half a monolayer of O in threefold-hollow sites on Mo(110), 2×1, band of the N-H stretch of NH bonded to two Mo and N (one mode per cell) at the reacting site after the step N2H4 → NHNH2* + H* (N2H4 dissociates at a bond to H), simulation cell of 1.1 nm²
functional: DFT-PBEsol
remark: such values missed their lab check in r2SCAN+rVV10; the product may have lower forms
band position (harmonic approximation): 3299 cm^-1

amorphous 5:1:6 indium-gallium-zinc oxide, Zn atom (bonded to 4 O; 3.12 Å from the defect) at interstitial H (charge -1; as H on metal; nearest metals Zn at 1.7 Å, Zn at 1.9 Å, In at 2.3 Å, Zn at 2.5 Å and Zn at 3.1 Å)
functional: DFT-r2SCAN
remark: not checked against measurements; a learned potential made the glass; usually not the lowest form at this charge; includes a lasting rearrangement of the glass; without the cell's charged background, about 0.2 eV higher per unit of positive charge; with the core hole its sign may differ
initial-state Zn 1s core-level shift (CLS) from the mean Zn binding energy in the defect-free film: -0.15 eV
Zn 1s BE shift (initial state only, same atom, defective minus pristine): -0.07 eV

single-layer NbOI$_{2}$-type TaOFCl with F up and Cl down, nonpolar reference, at the polar phase's lattice
functional: DFT (LDA)
remark: not checked against measurements; it has no polar well
energy change on going from the polar form to this one: 0.0 meV per 8-atom cell

zinc-blende GaAs (space group F-43m, cubic), pair made of a vacancy on the Ga sublattice and S at the As position, energetically preferred configuration in each charge state
functional: DFT-HSE06
lowest principal value of the defect elastic dipole, q = -2, Fermi energy at the valence-band maximum (expansion positive): -8.4 eV
middle eigenvalue of the elastic dipole tensor, charge state -2, E$_{F}$ at the valence band maximum (positive for lattice expansion): -8.4 eV
most positive principal value of the elastic dipole tensor for charge state -2, Fermi level pinned at the VBM (positive for an expansive defect): -6.0 eV

initially bare Al(110), then modified (added O: 1.1 per nm²), recoil ejection of O from the surface, kick along the outward normal to the O atom, which has 3 O-Al bonds to the surface and is outermost, 0.90 nm² cell at 0 K
functional: r2SCAN+rVV10 on r2SCAN geometries
remark: the same calculation in r2SCAN missed its lab check on differences between elements' cohesive energies
neutral O removal energy at frozen geometry: 7.17 eV

reaction IrCp(CO)2* → Ir(CO)2* + (Cp)* on Ir(100)
functional: harmonic transition-state theory on optB88-vdW//rev-vdW-DF2
remark: the same calculation in rev-vdW-DF2 missed its lab check on barriers; it probably has a faster way to split
log10(k$_{rev}$/s⁻¹) at 300 °C, per site at unit coverages: 0.3
log10 of the reactive sticking coefficient at 300 °C: 0.0

(101) surface of α-cristobalite SiO$_{2}$ with a single-silanol density of 4.9 nm⁻², surface O atom (bonded to H and Si, and to Ni of the adsorbate; 0.1 Å below the adsorbate-free surface's top heavy atom) beside the adsorbed product of the step O-H* + Ni(acac)2 → O-Ni(acac)* + Hacac, adsorption density 0.61 nm⁻²
functional: PBEsol ΔSCF on r2SCAN+rVV10 geometries
remark: its lab check passed, but had no case like this; the product may have lower forms
O 1s BE (vs. E$_{vac}$ of the adsorbate-free surface, one-point calibration to experiment): 539.17 eV
binding energy offset of the oxygen 1s photoemission peak from the substrate's own peak: 1.22 eV

m-HfO$_{2}$, pair made of W at the Hf position and S at the O position, charge 0, spin 1, on the O site with 3 Hf at a mean 2.08 Å, about C1 symmetry, nucleus: Hf with 6 O at 2.03 to 2.25 Å and 1 S at 2.53 Å, 3.49 Å from the atom with the most spin
functional: r2SCAN on HSE06 geometries
Voronoi atomic spin population ρ: 0.012 electrons

the reaction Ru(hfac)2(CO)2(g) + 6 N2O(g) → Ru(s) + 5 CF2O(g) + 7 CO(g) + 6 N2(g) + 2 HF(g), hfac: hexafluoroacetylacetonate
functional: RPBE//rev-vdW-DF2
remark: this method missed its lab check, putting depositions too far uphill
reaction energy (electronic): -9.27 eV
thermodynamic driving force as ΔG of reaction at 200 °C, each gas at 1 bar: -20.49 eV
thermodynamic driving force as ΔG of reaction at 300 °C, each gas at 1 bar: -22.60 eV
thermodynamic driving force as ΔG of reaction at 400 °C, each gas at 1 bar: -24.71 eV

Al-terminated NiAl(100) slab with F substituted at one Al site 2.9 Å below the surface, F displaced from the lattice site after relaxation
functional: rev-vdW-DF2
Δz of F from the topmost clean-surface atoms (positive outward): -2.75 Å
off-center displacement of F: 0.96 Å
shortest F–Al distance: 1.90 Å
QTAIM charge of F: -0.98 e
maximum host-atom displacement: 1.01 Å

periclase (MgO), Cr at the Mg position, charge +1, spin 3/2, about Oh symmetry, nucleus: Cr with 6 O at 2.02 Å, part of the defect and with the most spin
functional: DD-PBE0 on HSE06 geometries
remark: transition-metal guests' couplings missed their lab check; the orbital term is left out, and may be large
isotropic ⁵³Cr hyperfine coupling constant: 31.1 MHz
anisotropic hyperfine constant b of ⁵³Cr (A∥ = a + 2b): 0.00 MHz

Si-doped layered hexagonal ZnO with charge-compensating cation vacancies (Si on 4.17%, vacancies on 4.17% of cation sites), layers held flat, stress-free, Zn$_{44}$Si$_{2}$O$_{48}$ SQS supercell, one configuration
functional: r2SCAN+rVV10
Zn effective coordination number: 4.4
average first-shell bond length of Zn: 2.016 Å
Si effective coordination number: 4.0
average first-shell bond length of Si: 1.693 Å
O effective coordination number: 4.0
average first-shell bond length of O: 1.981 Å

clean Ge(100)-p(2×2) with buckled dimers, C atom (bonded to 3 H and Si; one of 6 alike) of intact adsorbed SiMe3(NHSiMe3), adsorption density 0.78 nm⁻²
functional: HSE06 ΔSCF on r2SCAN+rVV10 geometries
remark: its lab check passed, but had no case like this
C 1s BE (vs. E$_{vac}$ of the adsorbate-free surface, one-point calibration to experiment): 289.43 eV

bimolecular gas-phase O-transfer step from Rh(CH$_{2}$CHCH$_{2}$)(CO)$_{2}$ + N$_{2}$O to RhO(CH$_{2}$CHCH$_{2}$)(CO)$_{2}$ + N$_{2}$
functional: ωB97X-D3(BJ)
atomic charge of Rh in the first reactant from Hirshfeld population analysis: 0.16 e
N–O bond length (reacting bond, second reactant): 1.18 Å
Mayer's bond order for the reacting nitrogen-oxygen bond in the second-listed reactant: 1.74
q(N) (Hirshfeld, reacting atom of reactant 2): 0.22 e

amorphous In-Ga-Zn oxide (In:Ga:Zn = 1:3:2), Ga atom (bonded to 4 O; 3.35 Å from the defect) at interstitial H (charge -1; as H on metal; nearest metals Ga at 1.6 Å, Zn at 2.3 Å, Zn at 2.4 Å, Ga at 2.7 Å and Zn at 3.1 Å)
functional: DFT-r2SCAN
remark: not checked against measurements; a learned potential made the glass; usually not the lowest form at this charge; without the cell's charged background, about 0.2 eV higher per unit of positive charge; with the core hole its sign may differ
initial-state Ga 1s core-level shift (CLS) from the mean Ga binding energy in the defect-free film: 0.00 eV
Ga 1s BE shift (initial state only, same atom, defective minus pristine): 0.06 eV

a-In-Ga-O (cation ratio In:Ga = 1:1), O atom (bonded to 1 In and 3 Ga; 3.27 Å from the defect) at an O vacancy with one H 3.4 Å away (charge -1; as H on metal; the missing O was bonded to 3 In and 1 Ga; the metals nearest to the vacant site are In at 1.5 Å, In at 2.0 Å, Ga at 2.2 Å, In at 3.3 Å and Ga at 3.6 Å)
functional: DFT-r2SCAN
remark: such values missed their lab check; a learned potential made the glass; metals trap two of the electrons, and in HSE06 such forms are almost never as stable as charge +1
¹⁷O quadrupolar coupling constant C_Q: 3.45 MHz
asymmetry parameter of the nuclear quadrupole interaction: 0.34

Ca/W co-doped orthorhombic Pbcn HfO$_{2}$ with 3.12% Ca and 3.12% W on the cation sites, stress-free, Hf$_{30}$CaWO$_{64}$ SQS supercell, one configuration
functional: DFT-PBEsol
remark: not checked against measurements
calculated bandgap (counting any defect levels): 3.07 eV

clean (110) surface of tantalum, surface Ta atom (bonded to 10 Ta, and to N of the adsorbate; level with the adsorbate-free surface's top heavy atom; one of 2 alike) beside reacted NO (split into N (on Ta) and O (on Ta)), adsorption density 0.81 nm⁻²
functional: r2SCAN ΔSCF on r2SCAN+rVV10 geometries
remark: other products may be lower
E$_{B}$(Ta 4f7/2) (E$_{F}$ = 0, calibrated to one experimental line): 22.26 eV
binding energy offset of the tantalum 4f7/2 photoemission peak from the substrate's own peak: 0.69 eV
initial-state contribution to the substrate-referenced tantalum 4f7/2 binding-energy shift: 0.82 eV
Ta 4f7/2 final-state shift vs. the substrate line: -0.13 eV

the reaction Si3H8* → SiH3SiHSiH3* + H* on Si-terminated HfSi(210) (axes b < c < a)
functional: harmonic transition-state theory on rev-vdW-DF2
remark: this method missed its lab check on barriers; the barrier may be too low, as DFT didn't follow the whole path
log10(k$_{rev}$/s⁻¹) at 300 °C, per site at unit coverages: 7.0
log10 of the reactive sticking coefficient at 300 °C: 0.0

amorphous Al$_{2}$O$_{3}$/amorphous In$_{3}$GaZn$_{2}$O$_{8}$ heterostructure, Al atom (bonded to 4 O at 1.73 to 1.83 Å; 2.4 Å from the defect's centre; 0.8 Å into the amorphous Al2O3 from the interface) at an O vacancy with added H (charge +3; 1.2 Å into the amorphous In3GaZn2O8 from the interface) in a stack
functional: DFT-HSE06
remark: one small model of the interface; includes a wider rearrangement of the stack; atoms move off their sites; the passivant doesn't stay bonded at the defect
IAO-derived net atomic charge q(Al) in the ground state: 1.40 e

amorphous 1:4:1 indium-gallium-zinc oxide, Ga atom (bonded to 5 O; 3.03 Å from the defect) at an O vacancy holding two H (charge +2; as one H on metal and a hydroxyl; the missing O was bonded to 2 Ga and 1 Zn; nearest metals Ga at 1.8 Å, Ga at 1.9 Å, Zn at 2.6 Å, Ga at 2.9 Å and Ga at 3.7 Å)
functional: LAK on r2SCAN geometries
remark: such values missed their lab check; a learned potential made the glass
C_Q (e²qQ/h) of ⁷¹Ga: -7.7 MHz

N migration toward the Sc-terminated (010) face of ScSi from below, lattice axes ordered c < a < b, 1.7 N/nm², outward from the preferred site in the top 2.15 Å to the preferred surface site
functional: RPBE + harmonic transition-state theory on rescaled rev-vdW-DF2 geometries and vibrations
remark: not checked against measurements
rate constant at 200 °C expressed as log₁₀(k/s⁻¹): 0.5
rate constant at 300 °C expressed as log₁₀(k/s⁻¹): 2.7
rate constant at 400 °C expressed as log₁₀(k/s⁻¹): 4.2

InGaZnO$_{4}$ quenched into the amorphous state at 3 K ps⁻¹, O atom (neighbours Zn at 1.92 Å (which has 4 O), In at 2.07 Å (4 O), In at 2.12 Å (6 O), Zn at 2.16 Å (3 O); 2.67 Å from the defect) at an O vacancy with one H 2.2 Å away (charge -1; as H on metal; the missing O was bonded to 1 In, 1 Ga and 2 Zn; the metals nearest to the vacant site are Ga at 1.7 Å, Zn at 1.8 Å, Zn at 2.3 Å, In at 2.4 Å and Zn at 2.9 Å)
functional: LAK ΔSCF on r2SCAN geometries
remark: not checked against measurements; a learned potential made the glass; metals trap two of the electrons, and in HSE06 such forms are almost never as stable as charge +1; without the cell's charged background, about 0.2 eV higher per unit of positive charge
O 1s XPS binding energy shift vs. the mean over O atoms in the defect-free film: -0.10 eV

clean (111) surface of copper, F atom (bonded to Ga) of intact adsorbed GaF3, adsorption density 1.14 nm⁻²
functional: r2SCAN+rVV10
bond distance R(F–Ga): 1.74 Å
vertical position with respect to the top non-H surface atom prior to adsorption: 3.6 Å